Q: What does TASK on r2SCAN geometries give for β-Ga2O3 (C2/m) with Mn on 8.33% of the Ga sites (3.2×10²¹ cm⁻³) (periodic array of neutral dopants, site beside 6 O, at the undoped r2SCAN lattice, site symmetry m, no spin-orbit coupling) (remark: not checked against measurements; another form is close in energy, and other methods may prefer it)?
A: The shift of the valence band maximum on doping, referenced to the host atomic cores is 0.012 eV, the remaining spectral weight at the top of the valence band is 81 %, the manganese character of the valence band edge is 3.4 %, the minority-spin VBM minus majority-spin VBM is 0.000 eV, the ΔE_C on doping (host-core aligned) is 0.212 eV and the CBM spectral weight is 96 %.

Q: What does r2SCAN+rVV10 give for one Ar atom on free-standing monolayer 1H-MoS2 with a double S vacancy spanning both faces at minimum separation (noncovalently adsorbed)?
A: The distance to the membrane center plane is 4.05 Å, the lateral distance d_lat to the centre of the defect is 0.03 Å, the atoms-in-molecules (Bader) charge of the argon atom is -0.01 e, the minimum Ar(guest)–Mo(sheet) distance is 4.36 Å, the minimum Ar(guest)–S(sheet) distance is 3.92 Å and the maximum atomic displacement Δr_max within the membrane is 0.00 Å.

Task: estimate the PBE0-D3(BJ)//ωB97X-D3(BJ) result for the gas-phase dissociative ionization e⁻ + Y(OH)(OiPr)2 → Y(OiPr)2⁺ + OH + 2 e⁻ (remark: not checked against measurements).
Answer: thermodynamic energy threshold E_thr at 0 K 10.37 eV

Q: What does rev-vdW-DF2 give for CHCCHCHCHC* dissociation into CCHCHCHC* and CH* on Pt(111) (remark: this method missed its lab check)?
A: The E_a from the adsorbed reactant is 1.11 eV.

Task: estimate the PBEsol result for a single Sb atom adsorbed at the B step edge (triangular microfacet) of Pd(111) (remark: the program warned about an electronic state).
Answer: adsorption energy difference between the foot of the step and the terrace (step minus terrace, negative if the step is favored) -0.977 eV

Task: estimate the RPBE//rev-vdW-DF2 result for CHCCCHCHO adsorbed on the Ir (100) facet (remark: the same calculation in rev-vdW-DF2 missed its lab check).
Answer: formation energy relative to CH4(g), H2O(g) and H2(g) 7.20 eV

Q: What does transition-state theory on RPBE with r2SCAN+rVV10's prefactor give for a single W adatom on two layers of pseudomorphic Ir on Ru(0001) (remark: not checked against measurements; the added element's arrangement is assumed)?
A: The rate constant k_hop(25 °C) per path, easiest direction is 14 s⁻¹, the rate constant k_hop(100 °C) per path, easiest direction is 2700 s⁻¹, the rate constant k_hop(250 °C) per path, easiest direction is 1.1e+06 s⁻¹ and the rate constant k_hop(400 °C) per path, easiest direction is 3e+07 s⁻¹.

Task: estimate the HISS result for Hg on Ge's site in rutile GeO2 (P42/mnm) (net spin 1 μB at charge +1 and 2 μB at charge 0) (remark: this method missed its lab check).
Answer: (+/0) charge transition level above the VBM 0.92 eV and (+/0) charge transition level below the CBM 4.12 eV

Q: What does PBEsol give for the band of the torsion of OH bonded to Ga (5 modes per cell) on GaN(10-10) with 1 ML OH atop surface Ga and 1 ML H atop surface N (one per site) (simulation cell of 1.0 nm²)?
A: The ω_harm (intensity-weighted mean) is 507 1/cm.

Q: What does RPBE//rev-vdW-DF2 give for (CH3)3CNH2 adsorbed on (110)-oriented molybdenum after prior adsorption of 2.3 C₅H₅ groups per nm² (A = 1.75 nm²) (remark: the same calculation in rev-vdW-DF2 missed its lab check on clean surfaces)?
A: The adsorption energy E_ads (negative = bound) is 0.40 eV.

Q: What does HSE06 give for Co on Hf's site in HfSiO4 (I41/amd) (charge 0, spin 5/2, about Cs symmetry, nucleus: O with 1 Si at 1.64 Å, 1 Co at 2.12 Å and 1 Hf at 2.22 Å, 2.12 Å from the atom with the most spin)?
A: The a_iso(¹⁷O) is -14.1 MHz, the ¹⁷O dipolar hyperfine coupling T (A∥ = a_iso + 2T) is -1.82 MHz, the ¹⁷O quadrupole coupling constant is 3.91 MHz, the EFG asymmetry parameter η is 0.76, the spin density integrated over the atom's Voronoi cell is 0.086 electrons and the site-projected net spin of s character (PAW sphere) is 0.009 electrons.

Q: What does PBEsol ΔSCF on r2SCAN geometries give for an O atom (bonded to 1 Ti at 2.00 Å and 2 Hf at 2.00 to 2.04 Å; 4.1 Å from the defect's centre; 2.0 Å into the amorphous HfO2 from the electrode's outer plane) at a C vacancy (2.0 Å into the electrode from the electrode's outer plane) in a stack of amorphous HfO2 layer between (001)-oriented Ti3AlC electrodes (remark: atoms' shifts narrowly missed their lab check; one small model of the interface; the stack's own moments are left out; the shift's zero is unsure by a few tenths of an eV)?
A: The E_B(O 1s) − ⟨E_B⟩(O 1s in defect-free amorphous HfO2, 3–5.5 Å from the metal) is -0.52 eV, the initial-state binding-energy shift ΔE_init of O 1s w.r.t. the site average in pristine a-HfO2 at a distance of 3 to 5.5 Å from the metal is -0.15 eV and the screening part of the O 1s XPS chemical shift, measured from the mean line position 3–5.5 Å away from the metal in amorphous HfO2 with the defect absent is -0.37 eV.

Task: estimate the PBEsol on rescaled r2SCAN geometries result for the interstitial N-N pair in Al (Fm-3m) (108-site cell, pair separation 3.20 Å, no common host neighbours, 4 Al neighbours per N) (remark: not checked against measurements; the interaction reaches far, so further shells and periodic images may matter).
Answer: binding energy E_b (positive values indicate an attractive interaction) 0.131 eV

Q: What does rev-vdW-DF2 give for the band of the umbrella of CH3 bonded to Al (one mode per cell) at the reacting site after the step O-SiMe3* + AlMe2(OiPr) → O-AlMe(OiPr)* + SiMe4 (earlier: SiMe3(NMe2) binds at O-H and loses NMe2 as HNMe2) on (101)-oriented alpha-cristobalite SiO2 with 4.9 Q3 Si-OH surface sites per nm² (simulation cell of 1.6 nm²) (remark: not checked against measurements; the product may have lower forms)?
A: The out-of-plane IR intensity per cell is 14 km/mol.

Q: What does r2SCAN give for interstitial W (W_i) in cubic Sc2O3 (Ia-3) (remark: this charge state isn't settled)?
A: The Bader charge of the W atom in charge state +2 is 1.52 e.

Task: estimate the r2SCAN ΔSCF on HSE06 geometries result for an O atom (bonded to 2 Si at 1.61 to 1.70 Å with an angle of 160°; 1.7 Å from the defect's centre; at the Si/SiO2 interface at the channel's lower face) at a Si dangling bond (backed by two Si and one O) (charge -1; 0.1 Å into the Si from the Si/SiO2 interface at the channel's lower face) in a stack of ZrO2/SiO2 on a (001)-oriented silicon substrate (remark: atoms' shifts narrowly missed their lab check; one small model of the interface).
Answer: change in the same atom's O 1s binding energy on introducing the defect -1.03 eV

Task: estimate the r2SCAN result for Ta atom migration along the coincidence-matched Rh(111)/TiN(111) heterointerface with N-terminated TiN (16:13 supercell match, relative rotation 13.9°, with the strain (-0.4% and -0.4%) applied to TiN) (remark: this method missed its lab check; an idealized interface).
Answer: energy change on segregation from the lowest-energy site in bulk Rh (negative if energetically favourable) -0.95 eV

Task: estimate the r2SCAN+rVV10//rev-vdW-DF2 result for AlCp adsorbed on Al/Cu-terminated θ-CuAl2(101) (remark: the same calculation in rev-vdW-DF2 missed its lab check on binding energies).
Answer: harmonic Gibbs free energy of adsorption at 10 Pa and 200 °C -0.80 eV, harmonic Gibbs free energy of adsorption at 10 Pa and 300 °C -0.57 eV and harmonic Gibbs free energy of adsorption at 10 Pa and 400 °C -0.34 eV

Q: What does r2SCAN give for an interstitial Cs atom in porous organosilicate glass (SiCOH) with two methyls per three Si atoms (q = +1, midgap Fermi level, mean over the most stable site in each supercell) (remark: not checked against measurements; the glass is a bond-switching model)?
A: The heat of solution relative to bulk Cs is -2.01 eV and the insertion energy relative to an isolated Cs atom is -2.69 eV.

Q: What does r2SCAN ΔSCF on r2SCAN+rVV10 geometries give for an S atom (in a molecule with no bond to the surface; bonded to H and C; accepting an H bond from O, donating an H bond to O) of intact adsorbed PhSH on hydroxylated α-Al2O3(0001), with 15.3 bridging OH per nm² (coverage 0.73 per nm²) (remark: not checked against measurements)?
A: The core-level S 2p3/2 binding-energy shift (relative to S bonded to H and C in gaseous PhSH) is -1.50 eV, the initial-state part of the S 2p3/2 shift (relative to S bonded to H and C in gaseous PhSH) is -0.55 eV and the final-state (screening) part of the S 2p3/2 shift (relative to S bonded to H and C in gaseous PhSH) is -0.95 eV.

Q: What does r2SCAN give for an O atom (bonded to 3 In at 2.10 to 2.18 Å) in amorphous ternary oxide containing indium and gallium in a mole ratio of 1 to 1 (defect-free, melt-quenched sample 7) (remark: such values missed their lab check; a learned potential made the glass)?
A: The ¹⁷O QCC (C_Q) is 5.75 MHz and the EFG asymmetry parameter η is 0.73.

Task: estimate the LAK on r2SCAN geometries result for a Ga atom (bonded to 4 O; 3.10 Å from the defect) at interstitial H (charge -1; as H on metal; nearest metals Ga at 1.6 Å, Zn at 1.8 Å, Ga at 3.0 Å, Ga at 3.1 Å and Ga at 3.2 Å) in amorphous ternary oxide containing gallium and zinc in a mole ratio of 2 to 1 (remark: such values missed their lab check; a learned potential made the glass; usually not the lowest form at this charge; includes a lasting rearrangement of the glass).
Answer: C_Q(⁷¹Ga) -22.7 MHz

Q: What does LAK on r2SCAN geometries give for an H atom (neighbours Zn at 1.62 Å (which has 3 O), Zn at 1.71 Å (3 O); nearest O at 2.53 and 2.73 Å) at interstitial H (charge -1; as H on metal; nearest metals Zn at 1.6 Å, Zn at 1.7 Å, Zn at 2.5 Å, Zn at 3.0 Å and Ga at 3.0 Å) in amorphous ternary oxide containing gallium and zinc in a mole ratio of 1 to 5 (remark: such values missed their lab check, which had only other elements; a learned potential made the glass; usually not the lowest form at this charge; includes a lasting rearrangement of the glass)?
A: The ²H quadrupolar coupling constant (C_Q) is 0.061 MHz and the EFG asymmetry parameter η is 0.53.

Q: What does transition-state theory with Eckart tunneling on ωB97M-V//ωB97X-D3(BJ) give for SiHCl3 + HBr → SiBrCl3 + H2 (gas-phase protonolysis) (remark: this method missed its lab check on rates)?
A: The common logarithm of the high-pressure limiting rate coefficient in cm³ molecule⁻¹ s⁻¹ at 100 °C is -38.2, the common logarithm of the high-pressure limiting rate coefficient in cm³ molecule⁻¹ s⁻¹ at 200 °C is -32.9, the common logarithm of the high-pressure limiting rate coefficient in cm³ molecule⁻¹ s⁻¹ at 300 °C is -29.4 and the common logarithm of the high-pressure limiting rate coefficient in cm³ molecule⁻¹ s⁻¹ at 400 °C is -26.9.